Relaxed structures from a DFT study of an As dangling bond (backed by two Ga and one As) near the interface of Al2O3 on As-terminated GaAs(001)

They can include metastable forms and reference structures, such as a clean host or a free molecule. Learned potentials proposed many of the starting structures, and made any amorphous part.

A reaction's end (Al56As56Ga48H6NO78, net moment 1 μB), relaxed in r2SCAN:
245
Lattice="11.3358 0 0 0 11.3358 0 -0.0883 -0.3394 31.3893" pbc="T T T"
N 6.959 3.392 0.016
H 7.956 3.223 0.119
As 10.231 4.048 0.234
As 3.656 3.5 0.269
As 1.285 6.622 0.292
As 7.516 7.258 0.32
As 0.904 0.373 0.41
H 0.029 5.201 0.38
As 6.706 0.386 0.497
As 10.336 10.025 0.59
As 4.886 10.091 0.724
Ga 5.655 2.568 1.537
Ga 0.001 2.448 1.732
Ga 2.782 5.255 1.704
Ga 8.594 5.44 1.698
Ga 0.11 8.112 1.804
Ga 5.895 8.169 1.9
Ga 2.853 11.018 1.91
Ga 8.492 10.979 2.029
As 7.106 3.945 3.099
As 4.278 6.72 3.099
As 4.256 1.191 3.225
As 1.41 3.859 3.216
As 9.961 6.775 3.234
As 9.917 1.16 3.277
As 1.503 9.506 3.271
As 7.173 9.53 3.455
Ga 8.475 2.588 4.64
Ga 0.006 5.287 4.625
Ga 5.695 5.332 4.559
Ga 2.914 8.081 4.646
Ga 0.04 10.996 4.62
Ga 5.644 11.041 4.645
Ga 2.84 2.52 4.676
Ga 8.58 8.106 4.777
As 7.093 1.11 6.045
As 4.281 3.947 6.042
As 1.45 6.697 6.042
As 1.433 1.069 6.065
As 9.914 3.932 6.083
As 7.082 6.698 6.081
As 4.266 9.572 6.054
As 9.99 9.592 6.088
Ga 0 2.478 7.471
Ga 5.675 2.516 7.461
Ga 2.858 5.318 7.491
Ga 8.495 5.313 7.514
Ga 0.055 8.141 7.465
Ga 5.684 8.166 7.471
Ga 2.841 10.978 7.482
Ga 8.518 11.011 7.462
As 4.267 1.086 8.873
As 9.922 1.075 8.902
As 1.421 3.892 8.888
As 7.077 3.898 8.913
As 4.261 6.761 8.897
As 9.935 6.753 8.876
As 1.435 9.551 8.899
As 7.104 9.584 8.881
Ga 2.842 2.481 10.307
Ga 8.495 2.486 10.322
Ga -0.012 5.313 10.292
Ga 5.676 5.347 10.309
Ga 2.84 8.153 10.332
Ga 8.514 8.155 10.3
Ga -0.009 10.95 10.298
Ga 5.693 11.02 10.294
As 1.416 1.031 11.684
As 4.255 3.939 11.708
As 9.867 3.947 11.722
As 1.407 6.706 11.72
As 7.11 6.738 11.738
As 4.264 9.61 11.697
As 9.893 9.559 11.742
As 7.11 1.067 11.755
Ga 11.273 2.444 13.015
Ga 5.708 2.562 13.108
Ga 11.279 8.079 13.117
Ga 5.701 8.213 13.082
Ga 2.852 11 13.146
Ga 2.818 5.306 13.165
Ga 8.468 5.327 13.249
Ga 8.507 10.974 13.216
As 1.371 3.766 14.439
As 9.965 1.089 14.543
As 4.275 1.187 14.486
As 4.3 6.809 14.499
As 1.394 9.489 14.463
As 7.047 9.539 14.618
As 7.05 3.887 14.687
As 9.921 6.726 14.676
Ga 11.237 5.029 15.912
Ga 2.839 8.172 15.922
Ga 0.12 10.971 15.902
Ga 5.668 11.128 15.908
Ga 2.81 2.489 15.989
Ga 5.493 5.306 16.02
Ga 8.543 2.425 16.084
Ga 8.542 8.222 16.124
As 1.93 6.054 17.014
As 9.58 10.148 17.14
As 3.706 10.194 17.154
As 1.856 0.609 17.393
As 3.713 4.334 17.439
As 7.041 1.021 17.547
As 10.126 3.588 17.507
As 7.038 6.694 17.499
H 5.943 2.107 17.717
H 1.444 6.279 18.433
Al 8.68 5.206 18.574
Al 10.021 9.841 19.409
Al 4.224 10.257 19.502
O 9.716 6.112 19.674
Al 6.374 7.391 19.718
O 10.883 8.327 19.956
O 5.051 8.73 20.024
O 5.29 0.287 20.088
O 8.163 4.334 20.14
O 8.391 10.13 20.116
O 2.218 7.497 20.229
O 2.556 10.309 20.176
Al 7.25 0.124 20.273
O 2.703 1.985 20.263
Al 1.456 0.567 20.403
O 5.454 3.242 20.414
O 5.106 6.254 20.443
Al 1.172 9.074 20.392
O 0.042 10.652 20.407
O 8.235 1.599 20.562
Al 4.419 1.788 20.569
O 0.235 1.958 20.599
O 0.332 4.628 20.61
Al 3.922 7.551 20.708
Al 7.221 3.065 20.805
O 2.817 4.681 20.796
Al 1.523 5.912 20.763
O 7.722 7.742 20.789
Al 1.509 3.265 20.928
Al 9.865 4.753 20.904
Al 9.571 7.42 20.901
Al 4.568 4.694 21.118
Al 9.963 1.653 21.281
Al 7.849 9.235 21.857
O 9.673 3.266 22.058
O 9.715 6.055 22.149
O 9.583 8.898 22.145
O 7.18 10.919 22.11
O 1.044 9.055 22.169
O 1.741 0.612 22.277
O 4.374 1.69 22.341
O 3.741 7.71 22.444
Al 10.911 10.114 22.39
O 10.126 0.398 22.499
O 1.3 6.366 22.488
O 6.982 2.904 22.586
O 4.822 4.533 22.836
O 1.451 3.436 22.877
O 4.115 10.24 22.945
Al 3.372 0.386 23.016
Al 2.045 7.906 23.019
O 6.655 8.525 23.167
Al 4.911 8.807 23.268
Al 5.421 2.597 23.44
Al 8.545 3.058 23.405
Al 1.308 1.792 23.562
Al 7.478 0.222 23.744
Al 1.287 5.056 23.677
Al 9.508 5.944 23.866
O 8.608 1.545 24.224
O 11.161 10.305 24.203
O 8.472 4.517 24.342
O 5.987 0.936 24.377
Al 10.01 0.397 24.533
O 2.706 1.13 24.49
O 8.733 7.391 24.453
O -0.069 1.789 24.607
Al 4.568 5.06 24.566
O 11.07 5.37 24.614
O 2.729 5.606 24.573
O 8.614 10.411 24.562
O 2.019 8.466 24.679
Al 6.705 7.673 24.819
O 4.9 3.319 24.929
O 4.894 8.239 24.94
O 6.254 5.937 24.996
Al 9.088 8.888 25.345
Al 0.737 9.498 25.42
Al 7.475 4.905 25.797
Al 3.449 9.003 25.812
O 4.221 10.593 25.942
Al 5.59 0.356 26.016
Al 2.822 0.538 26.173
O 7.546 8.505 26.266
O 10.681 8.745 26.323
Al -0.061 1.969 26.387
Al 10.791 5.133 26.428
Al 2.704 6.038 26.367
O 1.883 10.34 26.39
O 10.255 0.507 26.506
O 4.122 5.043 26.469
O 8.96 5.611 26.601
Al 4.679 3.381 26.701
O 4.415 1.516 26.821
O 1.66 1.86 26.813
O 10.589 3.479 26.932
O 6.539 3.832 26.905
O 1.093 5.627 26.93
O 6.943 0.056 26.984
O 3.128 7.682 26.969
Al 7.69 8.401 27.998
Al 11.049 8.695 28.16
Al 10.265 0.301 28.286
O 3.682 3.148 28.394
Al 8.803 5.643 28.382
Al 1.712 2.372 28.548
O 7.399 6.72 28.492
Al 6.869 0.111 28.717
Al 4.379 1.387 28.726
O 11.114 1.789 28.72
Al 6.797 3.576 28.652
O 10.515 5.515 28.661
O 0.989 7.616 28.69
O 9.343 8.643 28.679
O 0.164 10.355 28.671
Al 2.926 7.702 28.768
O 6.166 1.95 28.933
Al 10.517 3.551 28.935
O 8.492 3.973 28.875
Al 1.013 5.742 28.861
O 5.06 -0.24 28.988
O 2.867 5.88 29.033
O 8.742 0.019 29.141
O 2.606 0.889 29.055
O 1.02 3.902 29.091
O 7 9.498 29.201
O 5.627 4.846 29.329
O 4.8 7.753 29.283
O 2.915 9.421 29.363
Al 3.858 4.474 29.62
Al 1.726 10.735 29.555
Al 6.068 6.551 29.726
Al 4.749 9.521 29.732
Al 8.643 9.773 30.07
H 6.515 2.515 30.618
H 6.701 4.05 31.309

A reaction's end (Al56As56Ga48H6NO78, net moment 1 μB), relaxed in r2SCAN:
245
Lattice="11.3358 0 0 0 11.3358 0 -0.0883 -0.3394 31.3893" pbc="T T T"
As 10.109 3.976 0.185
As 7.567 7.386 0.246
As 3.651 3.502 0.284
H 11.234 5.114 0.338
As 1.199 6.583 0.308
As 0.832 0.37 0.378
As 10.291 9.997 0.627
As 6.538 0.428 0.671
As 4.767 10.102 0.788
Ga 8.53 5.398 1.56
Ga 11.253 2.443 1.726
Ga 5.435 2.46 1.68
Ga 2.722 5.237 1.699
Ga 0.043 8.075 1.838
Ga 5.875 8.199 1.885
Ga 2.724 10.989 1.926
Ga 8.401 10.99 2.072
As 7.032 3.917 2.971
As 4.248 6.712 3.057
As 1.343 3.843 3.209
As 9.86 6.71 3.2
As 4.106 1.143 3.303
As 9.883 1.131 3.285
As 1.426 9.47 3.302
As 7.127 9.506 3.488
Ga 5.643 5.295 4.5
Ga 8.412 2.584 4.581
Ga 11.271 5.27 4.608
Ga 2.888 8.063 4.636
Ga 11.314 10.963 4.649
Ga 2.728 2.519 4.721
Ga 5.585 11.019 4.667
Ga 8.526 8.046 4.776
As 7.042 1.113 6.023
As 4.231 3.936 6.024
As 1.401 6.677 6.017
As 1.356 1.042 6.098
As 9.845 3.909 6.063
As 7.016 6.647 6.067
As 4.213 9.549 6.068
As 9.922 9.553 6.09
Ga 5.623 2.507 7.452
Ga 11.259 2.463 7.478
Ga 2.808 5.307 7.479
Ga 8.442 5.287 7.51
Ga 0.013 8.119 7.459
Ga 5.636 8.133 7.468
Ga 2.79 10.959 7.498
Ga 8.461 10.997 7.45
As 4.225 1.073 8.87
As 9.861 1.053 8.906
As 1.37 3.877 8.876
As 7.028 3.879 8.914
As 4.211 6.74 8.896
As 9.89 6.731 8.867
As 1.385 9.528 8.903
As 7.055 9.564 8.87
Ga 2.797 2.471 10.302
Ga 8.445 2.469 10.328
Ga 5.632 5.333 10.31
Ga 11.283 5.299 10.29
Ga 2.798 8.138 10.338
Ga 8.476 8.142 10.293
Ga 11.281 10.936 10.301
Ga 5.651 11.003 10.293
As 1.377 1.019 11.681
As 4.213 3.925 11.707
As 9.828 3.933 11.719
As 1.368 6.69 11.722
As 7.072 6.728 11.733
As 9.853 9.543 11.743
As 4.226 9.595 11.698
As 7.068 1.048 11.759
Ga 11.239 2.435 13.016
Ga 5.672 2.551 13.109
Ga 11.246 8.069 13.122
Ga 5.67 8.205 13.086
Ga 2.819 10.992 13.148
Ga 2.785 5.296 13.169
Ga 8.435 5.32 13.248
Ga 8.474 10.963 13.222
As 1.34 3.756 14.44
As 9.936 1.079 14.544
As 4.245 1.177 14.489
As 4.273 6.8 14.503
As 1.365 9.481 14.466
As 7.019 9.529 14.627
As 7.019 3.878 14.686
As 9.89 6.716 14.677
Ga 11.212 5.022 15.915
Ga 2.815 8.166 15.927
Ga 0.098 10.968 15.908
Ga 5.643 11.123 15.916
Ga 2.781 2.482 15.991
Ga 5.47 5.299 16.028
Ga 8.52 2.422 16.085
Ga 8.522 8.214 16.135
As 1.903 6.052 17.016
As 9.56 10.143 17.148
As 3.683 10.192 17.162
As 1.836 0.608 17.4
As 3.684 4.329 17.442
As 10.108 3.576 17.51
As 7.031 6.677 17.506
As 7.022 1.023 17.552
H 5.925 2.11 17.721
H 1.418 6.284 18.433
Al 8.684 5.203 18.594
Al 10.031 9.855 19.418
Al 4.23 10.271 19.508
O 9.736 6.113 19.676
Al 6.382 7.396 19.721
O 10.896 8.338 19.948
O 5.058 8.739 20.019
O 5.295 0.297 20.101
O 8.398 10.154 20.121
O 8.179 4.348 20.168
O 2.233 7.496 20.227
O 2.568 10.321 20.197
Al 7.258 0.15 20.281
O 2.723 1.983 20.304
O 5.478 3.251 20.446
Al 1.187 9.074 20.392
O 0.056 10.658 20.426
Al 1.474 0.571 20.463
O 5.12 6.262 20.462
O 8.253 1.616 20.583
Al 4.441 1.798 20.607
O 0.256 1.964 20.637
O 0.357 4.631 20.624
Al 3.936 7.56 20.713
Al 7.244 3.082 20.849
O 2.844 4.682 20.824
Al 1.55 5.912 20.783
O 7.738 7.757 20.774
Al 9.89 4.764 20.921
Al 9.583 7.427 20.898
Al 1.53 3.269 20.966
Al 4.594 4.704 21.155
Al 9.98 1.668 21.315
Al 7.855 9.259 21.843
O 9.692 3.284 22.083
O 9.588 8.908 22.124
O 7.18 10.947 22.111
O 9.747 6.072 22.154
O 1.06 9.053 22.168
O 1.766 0.631 22.336
O 4.418 1.703 22.38
O 3.756 7.738 22.444
Al 10.921 10.101 22.384
O 10.16 0.397 22.516
O 1.335 6.373 22.502
O 7.011 2.926 22.628
O 1.476 3.452 22.91
O 4.858 4.537 22.871
Al 2.064 7.918 23.032
O 4.108 10.261 23.016
Al 3.401 0.421 23.068
O 6.658 8.544 23.136
Al 4.92 8.827 23.279
Al 8.577 3.093 23.449
Al 5.449 2.628 23.487
Al 1.339 1.82 23.624
Al 7.486 0.255 23.745
Al 1.331 5.076 23.706
Al 9.56 5.972 23.879
O 8.639 1.561 24.226
O 11.124 10.223 24.202
O 6.019 0.952 24.445
O 8.529 4.554 24.385
O 8.77 7.43 24.418
Al 10.037 0.392 24.508
O 2.755 1.177 24.543
O 8.608 10.432 24.525
O -0.043 1.776 24.65
Al 4.63 5.085 24.606
O 11.122 5.42 24.634
O 2.782 5.62 24.584
O 2.038 8.457 24.694
Al 6.746 7.71 24.782
O 4.944 3.341 24.983
O 6.314 5.983 24.983
O 4.922 8.27 24.95
Al 9.152 8.929 25.285
Al 0.76 9.496 25.428
Al 7.548 5.003 25.845
Al 3.478 9.039 25.836
Al 5.658 0.398 26.111
O 4.294 10.613 26.054
Al 2.872 0.557 26.216
O 7.587 8.58 26.204
O 10.703 8.735 26.344
O 1.943 10.345 26.346
O 10.3 0.377 26.417
Al 2.757 6.059 26.367
Al 11.224 1.924 26.465
O 4.2 5.105 26.488
Al 10.831 5.161 26.455
O 9.037 5.735 26.616
Al 4.764 3.432 26.767
O 4.449 1.554 26.889
O 1.626 1.806 26.877
O 10.568 3.494 26.876
O 6.59 3.954 26.928
O 1.172 5.578 26.946
O 3.143 7.705 26.99
O 7.013 0.146 27.105
Al 7.687 8.323 27.896
Al 11.075 8.572 28.149
Al 10.292 0.094 28.171
O 3.581 3.285 28.349
O 7.257 6.682 28.344
Al 8.892 5.881 28.422
Al 1.959 2.492 28.49
O 10.722 1.724 28.607
O 10.59 5.466 28.616
O 0.248 10.246 28.611
Al 6.751 3.857 28.705
O 1.028 7.559 28.716
O 9.386 8.031 28.669
Al 7.11 -0.164 28.806
Al 4.489 1.412 28.789
Al 10.463 3.532 28.836
Al 2.916 7.715 28.79
O 8.468 4.187 28.918
Al 1.051 5.673 28.872
O 8.966 10.596 28.908
O 5.884 2.419 29.027
O 5.241 -0.193 29.104
O 2.684 0.928 29.081
O 0.966 3.791 29.096
O 2.865 5.886 29.119
O 7.033 9.285 29.233
H 8.473 1.939 29.282
O 4.732 7.835 29.331
O 2.908 9.48 29.344
O 5.574 5.032 29.425
Al 1.73 10.781 29.525
Al 3.892 4.506 29.667
Al 6.05 6.702 29.693
Al 4.687 9.589 29.783
N 7.954 1.304 29.885
Al 8.743 9.187 30.099
H 7.256 1.848 30.38
H 8.631 0.947 30.553

A reaction's end (Al56As56Ga48H6NO78, net moment 1 μB), relaxed in r2SCAN:
245
Lattice="11.3358 0 0 0 11.3358 0 -0.0883 -0.3394 31.3893" pbc="T T T"
H 8.848 2.742 0.044
As 9.951 3.771 0.146
As 3.63 3.552 0.275
As 1.116 6.576 0.293
As 7.473 7.244 0.336
As 1.076 0.499 0.417
H 0.066 5.552 0.647
As 10.187 10.044 0.553
As 4.84 10.096 0.767
As 6.49 0.535 1.074
Ga 8.473 5.356 1.564
Ga 11.33 2.41 1.684
Ga 2.713 5.294 1.71
Ga 5.316 2.655 1.813
Ga 11.29 8.152 1.778
Ga 5.871 8.137 1.913
Ga 2.807 11.052 1.917
Ga 8.514 10.832 2.151
As 7.048 3.919 3.062
As 4.214 6.729 3.103
As 1.343 3.858 3.194
As 9.854 6.703 3.169
As 1.431 9.498 3.236
As 9.907 1.131 3.28
As 4.135 1.15 3.38
As 7.087 9.473 3.538
Ga 5.631 5.318 4.543
Ga 8.43 2.54 4.62
Ga 11.264 5.282 4.596
Ga 2.826 8.082 4.637
Ga 0.001 10.965 4.633
Ga 2.705 2.535 4.746
Ga 5.6 11.013 4.748
Ga 8.538 8.02 4.784
As 4.222 3.94 6.048
As 1.381 6.677 6.032
As 1.347 1.044 6.114
As 7.061 1.102 6.077
As 9.849 3.914 6.067
As 7.015 6.656 6.097
As 4.18 9.543 6.085
As 9.935 9.549 6.081
Ga 5.621 2.509 7.473
Ga 11.255 2.469 7.49
Ga 2.799 5.316 7.494
Ga 8.443 5.283 7.523
Ga 0.003 8.119 7.471
Ga 5.625 8.141 7.484
Ga 2.782 10.967 7.518
Ga 8.483 10.977 7.473
As 4.222 1.075 8.887
As 9.868 1.052 8.922
As 1.367 3.879 8.889
As 7.028 3.88 8.93
As 4.206 6.743 8.911
As 9.885 6.731 8.881
As 1.377 9.529 8.915
As 7.055 9.561 8.885
Ga 2.796 2.475 10.315
Ga 8.446 2.467 10.338
Ga 5.631 5.336 10.321
Ga 11.28 5.301 10.3
Ga 2.795 8.142 10.347
Ga 8.471 8.137 10.307
Ga 11.284 10.937 10.316
Ga 5.654 11.006 10.302
As 1.38 1.02 11.693
As 4.213 3.928 11.717
As 9.827 3.934 11.727
As 1.367 6.692 11.73
As 7.07 6.725 11.747
As 4.226 9.598 11.706
As 7.068 1.05 11.769
As 9.852 9.543 11.752
Ga 11.24 2.438 13.021
Ga 5.673 2.555 13.116
Ga 11.247 8.071 13.127
Ga 5.668 8.206 13.092
Ga 2.785 5.299 13.175
Ga 2.822 10.994 13.155
Ga 8.476 10.964 13.226
Ga 8.436 5.318 13.255
As 1.344 3.756 14.446
As 9.938 1.081 14.547
As 4.247 1.179 14.495
As 4.271 6.801 14.509
As 1.368 9.481 14.471
As 7.021 9.529 14.626
As 7.021 3.878 14.693
As 9.895 6.715 14.68
Ga 11.216 5.022 15.918
Ga 2.815 8.167 15.933
Ga 0.098 10.967 15.907
Ga 5.649 11.124 15.912
Ga 2.786 2.486 15.997
Ga 5.473 5.301 16.028
Ga 8.522 2.421 16.086
Ga 8.525 8.215 16.127
As 1.907 6.049 17.023
As 9.56 10.143 17.14
As 3.691 10.192 17.159
As 1.838 0.605 17.401
As 3.691 4.33 17.446
As 7.031 1.015 17.547
As 10.11 3.578 17.511
As 7.036 6.686 17.497
H 5.934 2.102 17.724
H 1.415 6.268 18.442
Al 8.69 5.216 18.579
Al 10.044 9.854 19.404
Al 4.251 10.272 19.499
O 9.742 6.126 19.662
Al 6.405 7.405 19.714
O 10.914 8.341 19.941
O 5.082 8.746 20.015
O 5.315 0.3 20.087
O 8.417 10.152 20.116
O 8.182 4.362 20.153
O 2.251 7.512 20.213
O 2.585 10.326 20.173
Al 7.274 0.146 20.272
O 2.739 2.003 20.255
Al 1.487 0.585 20.39
O 5.486 3.26 20.415
O 5.138 6.269 20.437
Al 1.205 9.086 20.378
O 0.07 10.666 20.4
O 8.259 1.622 20.552
Al 4.453 1.807 20.57
O 0.268 1.977 20.59
O 0.364 4.644 20.598
Al 3.954 7.564 20.694
Al 7.249 3.086 20.815
O 2.851 4.7 20.785
Al 1.556 5.928 20.751
O 7.758 7.761 20.776
Al 1.544 3.284 20.918
Al 9.897 4.772 20.898
Al 9.604 7.435 20.892
Al 4.6 4.712 21.12
Al 9.992 1.678 21.267
Al 7.884 9.259 21.843
O 9.704 3.287 22.05
O 9.756 6.074 22.142
O 9.618 8.918 22.13
O 7.21 10.942 22.11
O 1.078 9.066 22.153
O 1.78 0.634 22.265
O 4.42 1.702 22.342
O 3.777 7.726 22.429
Al 10.948 10.139 22.361
O 10.148 0.417 22.477
O 1.335 6.382 22.476
O 7.017 2.919 22.595
O 4.857 4.556 22.834
O 1.501 3.461 22.862
O 4.151 10.254 22.94
Al 3.409 0.398 23.004
Al 2.082 7.922 23.003
O 6.69 8.541 23.147
Al 4.946 8.821 23.254
Al 8.585 3.08 23.407
Al 5.461 2.602 23.455
Al 1.363 1.819 23.551
Al 7.524 0.243 23.742
Al 1.325 5.075 23.669
Al 9.555 5.961 23.861
O 8.654 1.566 24.22
O 11.222 10.347 24.162
O 8.515 4.539 24.345
O 6.042 0.953 24.403
O 8.774 7.409 24.437
Al 10.067 0.426 24.502
O 2.755 1.142 24.479
O -0.029 1.84 24.57
Al 4.606 5.081 24.562
O 11.113 5.391 24.617
O 2.765 5.63 24.563
O 8.665 10.432 24.553
O 2.07 8.488 24.66
Al 6.743 7.691 24.795
O 4.927 3.339 24.93
O 4.933 8.26 24.927
O 6.294 5.96 24.983
Al 9.133 8.905 25.322
Al 0.795 9.539 25.375
Al 7.517 4.938 25.799
Al 3.495 9.034 25.805
O 4.287 10.615 25.972
Al 5.655 0.384 26.055
Al 2.881 0.569 26.171
O 7.579 8.53 26.237
O 10.746 8.77 26.272
O 10.355 0.51 26.444
Al -0.005 2.004 26.353
Al 10.828 5.153 26.44
Al 2.735 6.063 26.351
O 1.941 10.364 26.358
O 4.156 5.074 26.466
O 9.001 5.647 26.605
Al 4.72 3.412 26.707
O 4.463 1.549 26.824
O 1.716 1.909 26.767
O 10.616 3.492 26.924
O 6.568 3.884 26.901
O 1.139 5.632 26.94
O 3.166 7.706 26.961
O 6.98 0.102 27.065
Al 7.719 8.362 27.955
Al 11.135 8.675 28.09
Al 10.392 0.279 28.209
O 3.652 3.188 28.389
Al 8.84 5.67 28.391
Al 1.796 2.414 28.505
O 7.397 6.711 28.483
O 9.43 8.478 28.587
O 0.247 10.325 28.647
Al 4.438 1.415 28.72
O 11.188 1.783 28.669
Al 6.786 3.661 28.665
O 10.554 5.502 28.655
O 1.045 7.613 28.68
Al 6.97 0.015 28.804
Al 2.955 7.722 28.757
Al 10.566 3.543 28.924
O 8.485 4.018 28.892
Al 1.047 5.746 28.891
O 8.921 -0.15 29.01
O 2.668 0.897 28.98
O 6.089 2.111 28.966
O 5.128 -0.218 29.05
O 1.055 3.904 29.111
O 2.896 5.914 29.085
O 7.123 9.456 29.21
O 5.619 4.904 29.331
O 4.82 7.813 29.295
O 2.924 9.44 29.392
Al 3.888 4.501 29.62
Al 1.768 10.789 29.566
Al 6.071 6.586 29.737
Al 4.717 9.562 29.758
Al 8.836 9.612 29.928
H 6.853 1.543 30.568
N 7.185 0.595 30.751
H 8.178 0.688 30.953

A reaction's end (Al56As56Ga48H6NO78, net moment 1 μB), relaxed in HSE06:
245
Lattice="11.3358 0 0 0 11.3358 0 -0.0883 -0.3394 31.3893" pbc="T T T"
As 9.791 3.629 0.026
As 3.553 3.532 0.238
As 1.137 6.578 0.271
As 7.518 7.313 0.33
As 0.81 0.358 0.382
H 0.06 5.504 0.423
As 10.28 9.995 0.589
As 4.701 10.021 0.839
As 6.274 0.43 1.292
Ga 8.525 5.276 1.395
Ga 11.157 2.483 1.621
Ga 2.643 5.25 1.699
Ga 5.235 2.671 1.783
Ga 11.326 8.023 1.841
Ga 5.837 8.07 1.917
Ga 2.636 10.952 1.939
Ga 8.466 10.855 2.142
As 7.015 3.919 2.989
As 9.789 6.628 3.143
As 4.175 6.668 3.094
As 1.276 3.813 3.176
As 4.017 1.115 3.333
As 9.87 1.123 3.274
As 1.347 9.436 3.313
As 7.067 9.431 3.515
Ga 5.603 5.265 4.524
Ga 8.355 2.53 4.579
Ga 11.221 5.246 4.582
Ga 2.631 2.515 4.744
Ga 2.818 8.029 4.652
Ga 11.255 10.942 4.662
Ga 5.544 10.988 4.69
Ga 8.503 7.962 4.766
As 7 1.079 6.039
As 4.178 3.903 6.033
As 9.797 3.879 6.048
As 1.341 6.639 6.027
As 1.297 1.011 6.12
As 6.971 6.615 6.088
As 4.157 9.518 6.074
As 9.871 9.506 6.085
Ga 11.204 2.446 7.487
Ga 5.576 2.479 7.461
Ga 2.762 5.282 7.488
Ga 8.407 5.252 7.516
Ga 5.595 8.112 7.477
Ga 11.305 8.09 7.466
Ga 2.749 10.936 7.511
Ga 8.42 10.954 7.456
As 4.186 1.047 8.884
As 9.818 1.023 8.912
As 6.989 3.849 8.921
As 1.328 3.851 8.886
As 4.171 6.716 8.903
As 9.852 6.702 8.876
As 1.345 9.501 8.911
As 7.015 9.536 8.885
Ga 8.41 2.444 10.336
Ga 2.763 2.451 10.312
Ga 5.601 5.312 10.315
Ga 11.251 5.28 10.301
Ga 2.765 8.117 10.346
Ga 8.444 8.117 10.302
Ga 11.249 10.916 10.307
Ga 5.619 10.984 10.305
As 1.348 0.997 11.691
As 4.184 3.906 11.715
As 9.796 3.913 11.727
As 1.341 6.669 11.734
As 7.044 6.703 11.741
As 4.194 9.576 11.708
As 7.038 1.027 11.774
As 9.824 9.524 11.751
Ga 11.215 2.422 13.021
Ga 5.649 2.54 13.118
Ga 11.224 8.055 13.128
Ga 5.651 8.191 13.088
Ga 2.767 5.282 13.181
Ga 8.455 10.949 13.234
Ga 2.795 10.978 13.16
Ga 8.411 5.302 13.258
As 1.323 3.74 14.448
As 4.224 1.163 14.5
As 4.261 6.786 14.508
As 1.346 9.465 14.478
As 9.921 1.067 14.556
As 7.003 9.511 14.633
As 7.003 3.861 14.699
As 9.872 6.702 14.683
Ga 11.197 5.012 15.919
Ga 2.804 8.151 15.928
Ga 0.079 10.951 15.919
Ga 5.635 11.112 15.917
Ga 2.767 2.474 16
Ga 5.463 5.29 16.032
Ga 8.51 2.411 16.1
Ga 8.513 8.204 16.138
As 1.902 6.038 17.008
As 9.517 10.16 17.145
As 3.668 10.188 17.156
As 1.835 0.585 17.407
As 3.668 4.33 17.439
As 10.106 3.568 17.522
As 7.036 6.668 17.505
As 7.017 1.005 17.557
H 5.921 2.093 17.734
H 1.431 6.295 18.422
Al 8.701 5.215 18.591
Al 10.049 9.859 19.405
Al 4.256 10.271 19.495
O 9.754 6.131 19.67
Al 6.414 7.403 19.722
O 10.921 8.35 19.931
O 5.083 8.738 19.997
O 5.319 0.298 20.086
O 8.425 10.162 20.119
O 8.198 4.371 20.164
O 2.258 7.502 20.218
O 2.591 10.321 20.168
Al 7.287 0.157 20.27
O 2.757 2.007 20.252
Al 1.504 0.588 20.386
O 5.505 3.263 20.422
Al 1.212 9.086 20.377
O 0.082 10.668 20.4
O 8.276 1.631 20.547
O 5.151 6.268 20.453
Al 4.47 1.81 20.571
O 0.286 1.982 20.59
O 0.385 4.651 20.602
Al 3.963 7.562 20.691
Al 7.27 3.093 20.823
O 2.874 4.7 20.797
Al 1.58 5.923 20.777
O 7.77 7.773 20.773
Al 1.563 3.286 20.924
Al 9.915 4.784 20.905
Al 9.614 7.444 20.895
Al 4.62 4.709 21.138
Al 10.009 1.691 21.265
Al 7.901 9.275 21.836
O 9.718 3.297 22.045
O 9.778 6.086 22.149
O 9.633 8.929 22.12
O 1.086 9.062 22.147
O 7.229 10.956 22.107
O 1.808 0.644 22.255
O 4.446 1.708 22.341
Al 10.963 10.149 22.343
O 3.797 7.738 22.422
O 10.167 0.427 22.467
O 1.361 6.385 22.492
O 7.037 2.926 22.598
O 1.525 3.473 22.86
O 4.879 4.533 22.852
O 4.161 10.258 22.941
Al 3.434 0.406 22.995
Al 2.106 7.93 22.993
O 6.71 8.559 23.141
Al 4.968 8.832 23.25
Al 8.604 3.096 23.405
Al 1.394 1.83 23.535
Al 5.474 2.626 23.454
Al 7.551 0.263 23.734
Al 1.348 5.081 23.687
Al 9.58 5.969 23.873
O 11.249 10.364 24.138
O 8.684 1.58 24.209
O 8.533 4.552 24.342
O 6.071 0.963 24.402
O 8.791 7.423 24.43
Al 10.101 0.445 24.478
O 2.78 1.152 24.463
O 0.001 1.865 24.545
O 8.696 10.454 24.539
Al 4.633 5.071 24.585
O 11.134 5.394 24.629
O 2.795 5.626 24.568
O 2.097 8.492 24.645
Al 6.769 7.71 24.788
O 4.964 8.282 24.922
O 4.955 3.332 24.951
O 6.318 5.982 24.97
Al 9.161 8.924 25.295
Al 0.828 9.554 25.341
Al 7.538 4.966 25.796
Al 3.521 9.053 25.792
O 4.325 10.626 25.972
Al 5.673 0.416 26.053
Al 2.913 0.575 26.149
O 7.62 8.563 26.233
O 10.777 8.785 26.235
Al 0.033 2.029 26.324
O 1.987 10.361 26.32
O 10.412 0.53 26.407
Al 2.772 6.072 26.352
O 4.189 5.081 26.463
Al 10.848 5.153 26.469
O 9.026 5.669 26.591
Al 4.748 3.413 26.738
O 4.46 1.543 26.837
O 1.74 1.88 26.764
O 10.648 3.489 26.937
O 6.58 3.945 26.897
O 1.174 5.637 26.923
O 3.204 7.721 26.948
O 7.009 0.167 27.057
Al 7.78 8.375 27.946
Al 11.185 8.659 28.031
Al 10.497 0.281 28.152
O 3.584 3.222 28.347
Al 8.866 5.706 28.377
Al 1.819 2.43 28.494
O 7.411 6.746 28.466
O 10.588 5.512 28.608
O 1.089 7.622 28.649
O 9.505 8.391 28.575
O 0.311 10.301 28.58
Al 4.445 1.43 28.738
O -0.078 1.779 28.673
Al 6.745 3.786 28.674
Al 2.989 7.747 28.742
Al 7.089 -0.019 28.762
Al 1.084 5.759 28.848
O 9.064 -0.267 28.902
O 8.435 4.107 28.902
O 2.681 0.911 29.05
O 5.926 2.323 28.953
Al 10.622 3.552 28.993
O 5.233 -0.176 29.127
O 1.089 3.927 29.115
O 2.921 5.945 29.063
O 7.25 9.478 29.231
O 4.846 7.892 29.3
O 5.581 5.011 29.357
O 2.941 9.473 29.375
Al 1.764 10.785 29.548
Al 3.874 4.51 29.593
Al 6.093 6.669 29.73
Al 4.699 9.622 29.808
Al 8.99 9.579 29.873
H 8.254 1.799 30.143
N 7.568 1.055 30.324
H 6.773 1.53 30.734
H 8.032 0.55 31.074
